intermetallic Pt₂FeAl in Pmmn; r²SCAN; net magnetic moment μ: 0.00 μ_B/atom
Na3CrV2Se6 in C2/m; r²SCAN; calculated direct gap Eg^dir: 0.17 eV
intermetallic W₂CoIr₅ in Amm2; r2SCAN + spin-orbit coupling; MCA constant: 1.70 MJ/m³; magnetic anisotropy energy (MAE): 1.2 meV per magnetic atom
C₉H₁₅F₃O₃ in P6₃; r2SCAN+rVV10; average volume of carbon atoms by Bader partitioning: 7.0 Å^3; average volume of hydrogen atoms by Bader partitioning: 6.5 Å^3; average volume of oxygen atoms by Bader partitioning: 13.8 Å^3; average volume of fluorine atoms by Bader partitioning: 13.7 Å^3